First-principles data

* hafnium dioxide (HfO2) [Pca21], Sc on the Hf site, chemical potentials referenced to the elemental phases: rev-vdW-DF2 with HSE06 band edges (remark: not checked against measurements) formation energy with the Fermi level at midgap 0.47 eV, energetically most favorable charge state, Fermi level halfway between VBM and CBM -1 e
* Si(001) surface with a 2×1 surface unit cell and H termination, reaction BH3(g) + H* → BH2* + H2(g) (exchange with a surface group; the two bonds swap partners) at a surface Si atom, A = 2.36 nm² per surface cell: r2SCAN+rVV10 (remark: other bonds change too) zero-point energy correction to the reaction energy from the separated reactants to the separated products -0.09 eV
* ZrO2 [Pca21], interstitial Pt: G0W0 from r2SCAN + r2SCAN relaxation energies (remark: a lower state may be missing; the guest may have taken a host atom's site; spin-orbit coupling matters here, and is left out; less sure for a partly filled d or f shell; the host's gap may be too narrow; not converged with the cell's size; not checked against measurements) E(0/−2) - E_VBM 3.70 eV
* MeSO3H adsorbed on β-Si3N4(0001) with 6.0 F and 6.0 NH per nm², 0.67 intact molecules per nm²: r2SCAN+rVV10 (remark: not checked against measurements) E_ads (negative for stable adsorption) -0.73 eV
* InGaZnO4 (amorphous), Ga atom (neighbours O at 1.82, 1.84, 1.86 and 1.92 Å; nearest metal Ga at 2.82 Å), pristine structure from quench run 3: r2SCAN (remark: not checked against measurements; a learned potential made the glass) initial-state contribution to the Ga 1s binding energy shift from the average over Ga atoms in the defect-free film -0.26 eV
* gas-phase reaction [Al(NCO)3]2 → 2 Al(NCO)3: PBE0-D3(BJ) (remark: not checked against measurements) 298 K dissociation enthalpy 193.0 kJ mol⁻¹, ΔrS(298 K, 1 bar) 199 J/(mol K)
* BCl* + H* → HCl* + B* on Rh(111): r2SCAN+rVV10//rev-vdW-DF2 (remark: the same calculation in rev-vdW-DF2 missed its lab check; the slab's lower magnetic state isn't used) E_act vs. separately adsorbed reactants 2.20 eV
* Cl overlayer of adatoms on Si-terminated NiSi2(111), in-plane cell area 1.15 nm²: rev-vdW-DF2 (remark: not checked against measurements) integral formation energy per adsorbate at 0.9 nm⁻², referred to gaseous Cl2 -2.16 eV, integral formation energy per adsorbate at 3.5 nm⁻², referred to gaseous Cl2 -2.10 eV, integral formation energy per adsorbate at 5.2 nm⁻², referred to gaseous Cl2 -2.05 eV, integral formation energy per adsorbate at 7.8 nm⁻², referred to gaseous Cl2 -2.01 eV
* CH2NH(a) → CH2N(a) + H(a) on the Al-terminated (110) face of Al3Ta: rev-vdW-DF2 (remark: not checked against measurements) reaction energy for separately adsorbed reactants and products 0.18 eV
* MgCu4In [F-43m], single-crystalline, specularity parameter p = 0, average over crystal orientations: r2SCAN with spin–orbit coupling + a Boltzmann size-effect model (remark: not checked against measurements; its bulk resistivity comes from a calculation that missed its lab check) 295 K resistivity of a 5 nm-thick film 17.5 uOhm cm, 295 K resistivity of a 10 nm-thick film 13.3 uOhm cm, 295 K resistivity of a 20 nm-thick film 11.0 uOhm cm, 295 K resistivity of a 50 nm-thick film 9.68 uOhm cm
* reaction Pt(CH3)3(Cp)* + H* → Pt(CH3)2(Cp)* + CH4* on Si-terminated PtSi(011) (axes b < a < c): r2SCAN+rVV10//rev-vdW-DF2 (remark: the same calculation in rev-vdW-DF2 missed its lab check) E_act vs. separately adsorbed reactants 1.12 eV
* In2O3 (amorphous), O atom (bonded to 4 In; 3.89 Å from the defect) at an O vacancy (charge +2; the missing O was bonded to 4 In; nearest metals In at 2.0 Å, In at 2.4 Å, In at 2.5 Å, In at 2.7 Å and In at 3.2 Å): r2SCAN (remark: not checked against measurements; a learned potential made the glass; includes a lasting rearrangement of the glass; without the cell's charged background, about 0.2 eV higher per unit of positive charge; with the core hole its sign may differ) initial-state contribution to the O 1s binding energy shift from the average over O atoms in the defect-free film 0.08 eV, initial-state ΔBE(O 1s) vs. the same atom without the defect 0.07 eV
* ZrB2(0001)/w-AlN(0001)/ZrB2(0001) junction in short circuit with B termination of both electrodes, t_FE = 8 cation layers, ZrB2 (AlB2 type) strained to match the FE, single domain, abrupt metal/FE interfaces: self-consistent HSE06 on r2SCAN+rVV10 geometries (remark: not checked against measurements; a hybrid is unreliable in the metal) out-of-plane electric field E_film (negative if opposed to the polarization P) 7.7 MV/cm
* Al-substituted rutile TiO2 (16-f.u. supercell, 2 Al_Ti, 1 oxygen vacancy), (110) film strained to lattice-match MoO2, minimum-energy configuration among those sampled, P1 space group: LDA (remark: not checked against measurements; the rutile cell can't hold a distortion that may lower it; for one orientation of the dopants) total-energy difference (strained minus stress-free cell) 175.5 meV per formula unit, mean in-plane stress (positive for tension) -3.1 GPa, strain applied to the film plane via the basal-plane lattice parameter (tension positive) 6.13 %, in-plane lattice-mismatch strain via c (negative if compressive) -5.30 %
* Pd2Be [I4/mmm], single-crystalline, specularity parameter p = 0, average over crystal orientations: r2SCAN + a Boltzmann size-effect model (remark: not checked against measurements; its bulk resistivity comes from a calculation that missed its lab check) resistivity of a 5 nm wide square wire at 295 K 21.4 uOhm cm, resistivity of a 10 nm wide square wire at 295 K 12.6 uOhm cm, resistivity of a 20 nm wide square wire at 295 K 8.08 uOhm cm, resistivity of a 50 nm wide square wire at 295 K 5.28 uOhm cm
* corundum (aluminium oxide), interstitial O, charge +2, spin 1, about C1 symmetry, nucleus: O with 4 Al at 1.87 to 2.03 Å, 2.29 Å from the atom with the most spin: r2SCAN on HSE06 geometries (remark: a lower, rearranged state exists; the ground state is unsure; in a test radical the isotropic part was over 25% off the all-electron value) isotropic ¹⁷O hyperfine constant A_iso -8.14 MHz, anisotropic part b of the ¹⁷O hyperfine interaction (A∥ = a_iso + 2b) -8.13 MHz
* coherently strained Nb on Pt(100): PBEsol (remark: the same calculation in r2SCAN+rVV10 missed its lab check on wetting; the program warned about an electronic state) cohesive energy per atom of the first monolayer on the substrate, including film–substrate bonding, vs. free atoms (positive = bound) 8.11 eV
* single-atom Si adsorbate on the mixed Al+Ir termination of IrAl(110): rev-vdW-DF2 adsorbate net charge from Bader charge analysis 0.71 e, work-function difference between the surface with and without the adsorbate, one adsorbate per 1.02 nm² -0.14 eV, wavenumber of the stiffest harmonic adsorbate mode 325 cm-1
* Ti2CN [I41/amd], Ag on the C site, ordered phase of the alloy: optB86b-vdW on r2SCAN geometries (remark: not checked against measurements) heat of solution of silver (references: bulk Ag, diamond-phase carbon) 6.14 eV
* an O vacancy with added 2 H near the interface of amorphous Al2O3 on amorphous InGa3Zn2O8, 4.9 Å into the amorphous InGa3Zn2O8 from interface 1: r2SCAN (remark: one site in one model; shallow levels aren't counted; the passivant doesn't stay bonded at the defect; a nearby site is lower; a lower state of another sort isn't counted; includes a wider rearrangement of the stack) thermodynamically stable charge state for all Fermi levels in the gap of amorphous InGa3Zn2O8 4 e
* clean, distorted cubic TaN(100) surface, Br atom (bonded to Ta of the surface) of reacted HBr (split into Br (on Ta) and H (on Ta)), adsorbed at a surface density of 0.65 × 10¹⁴ per cm²: r2SCAN ΔSCF on r2SCAN+rVV10 geometries (remark: its lab check passed, but had no case like this; the thin slab distorts; the surface is metastable, as it has a lower form; the slab is probably too thin, so it may be 0.4 eV off; other products may be lower) Br 3d5/2 core-level binding energy relative to E_F (calibrated against one experimental peak) 68.81 eV
* pre-reactive complex for gas-phase ligand exchange between IrF6 and BH3 to form IrHF5 and BH2F, spin multiplicity 4: PW6B95-D3(BJ)//ωB97X-D3(BJ) (remark: not checked against measurements; strong spin-orbit coupling is left out) H_rel (298 K, separated reactants as zero) -87.2 kJ mol⁻¹
* the gas-phase ion-pair formation e⁻ + HfCp(OH)2 → HfCp(OH)⁺ + OH⁻ + e⁻: r2SCAN-D4//ωB97X-D3(BJ) (remark: not checked against measurements) reaction threshold energy from thermochemistry at 0 K 9.93 eV
* tungstic oxide (WO3) [P21/c], Ge on the W site, chemical potentials referenced to the elemental phases: rev-vdW-DF2 with HSE06 band edges (remark: not checked against measurements) formation energy with the Fermi level at midgap 5.86 eV, energetically most favorable charge state, Fermi level halfway between VBM and CBM -2 e